First-principles data

* aqueous-phase [Cu(C2H8N2)(OH)(H2O)2]+, square pyramidal, doublet, ligand bound by 2 amine N; ligand, in any protonation state: ethylenediamine: B3LYP-D4/C-PCM with 12 explicit outer waters mean bond length from Cu to the ligand's amine N 2.037 Å, mean bond length from Cu to hydroxide 1.954 Å, mean bond length from Cu to water 2.231 Å, number of hydrogen bonds donated to the outer waters 8, number of hydrogen bonds accepted from the outer waters 4
* aqueous-phase [Cu(N2H4)(H2O)3]+, tetrahedral, singlet, ligand bound by 1 amine N; ligand, in any protonation state: hydrazine: B3LYP-D4/C-PCM with 12 explicit outer waters mean bond length from Cu to the ligand's amine N 1.994 Å, mean bond length from Cu to water 2.251 Å, number of hydrogen bonds donated to the outer waters 8, number of hydrogen bonds accepted from the outer waters 4
* aqueous [Cu(C2H8N2)(OH)] complex, T-shaped, singlet, ligand bound by 2 amine N; ligand, in any protonation state: ethylenediamine: B3LYP-D4/C-PCM with 12 explicit outer waters mean bond length from Cu to the ligand's amine N 2.143 Å, mean bond length from Cu to hydroxide 1.918 Å, number of hydrogen bonds donated to the outer waters 4, number of hydrogen bonds accepted from the outer waters 3
* aqueous [Cu(C3H5NO2S)(H2O)3] complex, square pyramidal, doublet, ligand bound by 1 amine N and 1 thiol S; ligand, in any protonation state: L-cysteinate: B3LYP-D4/C-PCM with 12 explicit outer waters mean bond length from Cu to the ligand's amine N 2.016 Å, mean bond length from Cu to the ligand's thiol S 2.321 Å, mean bond length from Cu to water 2.168 Å, number of hydrogen bonds donated to the outer waters 6, number of hydrogen bonds accepted from the outer waters 7